Computed values

According to r²SCAN, an extra Cu atom in amorphous WO3 (charge +1, mean over cells' lowest sites) (remark: this method missed its lab check; a learned potential made the glass) has a distance from Cu to its nearest atom of 1.92 Å.
According to HSE06-D3//r2SCAN+rVV10, AlEt3 adsorbed on amorphous InGaZnO4 with 6.9 OH per nm² (coverage 0.86 per nm², reacted: split into AlC4H10 (on O) and C2H5 (on Ga), 1 Al-C bond opened) (remark: not checked against measurements; one small patch, and a learned potential made the glass; counts from the monomer, though the vapour can be largely dimers; the surface is metastable, as it has a lower form; other products may be lower) has a reactive adsorption energy from the gas (negative if exothermic) of -2.62 eV.
According to PBEsol, random substitution of aluminum by palladium in Pd-Al compound Pd$_2$Al$_3$ (P-3m1) (10% of Al sites, equivalent to 6.0 per 100 total lattice sites) has a shortest distance from Pd to the nearest Pd of 2.59 Å, a shortest distance from Pd to the nearest Al of 2.41 Å and a shortest distance from Al to the nearest Al of 2.76 Å.
According to r²SCAN, an O atom (of a hydroxyl; neighbours Zn at 2.00 Å (which has 3 O), Zn at 2.02 Å (5 O), In at 2.16 Å (6 O); H at 1.010 Å; 1.01 Å from the defect) at interstitial H (charge -1; as a hydroxyl; nearest metals Zn at 2.3 Å, Zn at 2.4 Å, In at 2.7 Å, Zn at 2.7 Å and Zn at 2.8 Å) in a-InZnO (In:Zn = 1:3) (remark: not checked against measurements; a learned potential made the glass; it may ionize in a larger cell; metals trap two of the electrons, and in HSE06 such forms are almost never as stable as charge +1; without the cell's charged background, about 0.2 eV higher per unit of positive charge; with the core hole its sign may differ) has an initial-state O 1s binding-energy shift (relative to its element's mean in the defect-free film) of -0.07 eV and an initial-state O 1s binding-energy shift (relative to the same atom without the defect) of 0.46 eV.